DFT results

Sb diffusion along the Rh(111)/Al-terminated α-Al₂O₃(0001) coincidence interface, 3:1 heterointerface supercell, azimuthal angle 30°, misfit strain of -2.2% and -2.2% accommodated in Al₂O₃
functional: RPBE
remark: the same calculation in r2SCAN missed its lab check; an idealized interface; the cell's two interfaces act on each other across the thin layer
segregation energy from its most stable site in bulk Rh (negative if bound): -0.94 eV

clean hexagonal 4H-SiC(11-20), C atom (bonded to H and 2 C, and to Si of the surface) of intact adsorbed pyridine, 0.93 nm⁻² coverage
functional: HSE06 ΔSCF on r²SCAN+rVV10 geometries
remark: not checked against measurements
core-level C 1s binding-energy shift (relative to C bonded to H and 2 C in gaseous pyridine, 1.39 and 1.39 Å from its heavy neighbours): -1.52 eV

Mo3Si (Pm-3n), Cd on Mo's site, rich limits set by the pure elements or spontaneous vacancies, ignoring other compounds
functional: PBEsol on r²SCAN geometries
remark: not checked against measurements
solution energy (Mo-rich, Cd from bulk Cd): 3.34 eV
solution energy (Si-rich, Cd from bulk Cd): 2.85 eV

Ir(111), with a quarter layer of O in fcc hollows (2×2), recoil ejection of O from the surface, kick along the outward normal to the O atom, which has 3 O-Ir bonds to the surface and is outermost, 1.02 nm² cell at 0 K
functional: r2SCAN
mean length of its O-Ir bonds to the surface (before the kick): 2.04 Å
Bader charge of the kicked O (before the kick): -0.78 e
mean Bader charge of the Ir bonded to it (before the kick): 0.21 e

atomic chlorine adsorbed on the Si-terminated (111) surface of NiSi₂ with 5.2 preadsorbed CH₂CHCH₂ per nm², surface cell area 1.15 nm²
functional: optB88-vdW//rev-vdW-DF2
remark: the same calculation in rev-vdW-DF2 missed its lab check on clean surfaces; the surface itself rearranges; the layer has a lower arrangement that the search missed; the search may have missed a lower arrangement of the layer
adsorption energy (negative if bound): -3.60 eV
change in adsorption energy from the clean surface (positive if weaker): -0.04 eV

O in fcc Al (at the Σ3 (112)[1-10] STGB), interstitial solute, areal density 5.12 nm⁻²
functional: r2SCAN
remark: the solute changed the boundary's structure
shortest O-Al distance: 1.87 Å
expansion normal to the boundary, relative to the clean one: 0.11 Å

diffusion of the pair of substitutional Zn and a vacancy on Si sites along the (011) twin boundary in C54 TiSi2, with a the shortest axis and c the longest
functional: r2SCAN
remark: not checked against measurements
migration barrier (along [100]): 0.94 eV
migration barrier (along [01-1]): 1.02 eV
migration barrier in the easiest direction minus the bulk's: 0.08 eV
migration barrier in the easiest direction minus the bulk's, plus the segregation energy: -0.39 eV

diamond cubic silicon, pair made of substitutional Au and substitutional N (Au(Si)–N(Si)), net magnetization 2 μB (q = 0), 1 μB (q = -1)
functional: r2SCAN
remark: the spin is unsure; such energies were too low in their lab check
vertical photoionization energy (electron release from charge -1): 0.37 eV
vertical emission energy if radiative (hole capture at charge -1): 0.40 eV